Task: estimate the HLE16 result for the (001) facet of cesium thallium niobium telluride CsTl₂NbTe₄ (I-42m) (9.0-Å-thick slab).
Answer: ionization potential (IP) 6.31 eV

Q: What does HSE12+SOC give for an ultrathin sheet of Sn₅S₈Se₂ (C2/m) (2L)?
A: The ionization potential (IP) is 6.93 eV.

Q: What does LDA give for the (010) facet of sodium copper fluoride Na₂CuF₄ (P2₁/c) (4.6-Å-thick slab)?
A: The ionization potential (IP) is 5.70 eV.

Q: What does HSEsol give for the (001) facet of tin germanide SnGe₂ (Imma) (6.0 Å film with H-terminated surfaces) (remark: doubtful: this k-mesh is coarse for a metal)?
A: The ionization potential (IP) is 4.79 eV.